At the r2SCAN level, a H–H defect pair (H$_{i}$–H$_{i}$) in m-HfO$_2$ (net spin moment: 1 μB for charge -1, 0 μB for charge -2, metastable defect configuration for charge -2) (remark: one charge is never the lowest (negative U); the pair isn't bound at some charges; one vibration describes it poorly; the carrier changes its orbital on the way; from an extrapolated curve; such barriers missed their lab check, and real ones can be far lower) shows a classical electron-capture energy barrier from the crossing of the configuration-coordinate curves, initial charge -1 of 0.17 eV.
At the r2SCAN level, Cd substituting for Si (Cd$_{Si}$) in beta-Si$_3$N$_4$ (total magnetic moment 2 μB for q = 0 and 1 μB for q = -1) (remark: the spin is unsure; from an extrapolated curve; such barriers missed their lab check, and real ones can be far lower) shows a classical barrier to hole trapping by the defect in charge state -1, from configuration-coordinate curves of 0.00 eV and a Marcus barrier for hole capture in charge state -1 of 0.00 eV.